DFT results

Hf-V-Ga compound HfVGa (space group I4/mmm) by r2SCAN+rVV10 -> volume 16.7 Å³ per atom
wolframite-type InTaO₄, Ag interstitial by r2SCAN, against HSE06's band edges -> donor ionization energy ΔED from the conduction band edge 1.03 eV, deepest defect energy level (above the VBM or below the CBM, whichever is closer) 1.84 eV
CaYO₂(O₂) (space group Cm) by r2SCAN+rVV10 -> enthalpy of formation -2.65 eV/atom
wurtzite-stannite Li₂CdGeS₄, neutral vacant S site by HSE06 -> ΔM_tot per vacancy 0.00 Bohr magnetons
Ca₇TiN₆ (calcium titanium nitride) (space group Ibam) by r2SCAN -> K0 91 GPa
MgH₂Se₂O₈ (space group P2₁/c) by r2SCAN+rVV10 -> density 3.35 g/cc, energy relative to the most stable decomposition products 11 meV per atom, E_coh 3.85 eV/atom
NiCu2 (space group P-3m1), (10-10) surface by r2SCAN -> surface energy σ 2.05 J m-2
CaSnO₃ (calcium tin oxide) (space group Pnma) by r2SCAN for the defects, against the other code's G0W0 band edges -> p-type doping limit above the G0W0 VBM 2.01 eV, n-type dopability limit EC − EF (EC from one-shot GW) -0.26 eV
MgAs2O6 (space group P-31m), (10-12) surface by band alignment in G0W0 (on r2SCAN's bands) -> G₀W₀ ionisation potential (IP) 9.93 eV, G0W0 electron affinity 3.68 eV
AgCdInS3 (space group Cc) by r2SCAN+rVV10 -> volume 24.6 Å³ per atom
LiAg₁₆Cu₇P₈S₃₂ (space group I4̄) by r2SCAN -> K0 65 GPa
Cu2GeTeS2 (space group Imm2), Fe on Cu's site by the study of a defect (r2SCAN, against HSE06's band edges) -> defect formation energy (DFE) with EF at the center of the band gap, under defect-favoring growth conditions 0.74 eV
Sr-Ca-Bi compound Sr₃Ca₂Bi₃ (space group P6₃/mcm) by r2SCAN+rVV10 -> enthalpy of formation -1.06 eV/atom
Sr₄MnTi₃O₁₂ (strontium manganese titanium oxide) (space group Im3̄m) by r2SCAN -> density 5.28 g/cc, energy relative to the most stable decomposition products 4 meV per atom, E_coh 6.18 eV/atom
Ca₃GaO (calcium gallium oxide) (space group Pm3̄m) by r2SCAN+rVV10 -> K0 58 GPa
InGa₂AlO₆ (indium gallium aluminum oxide) (space group Pna2₁) by HSE06 -> enthalpy of formation -2.13 eV/atom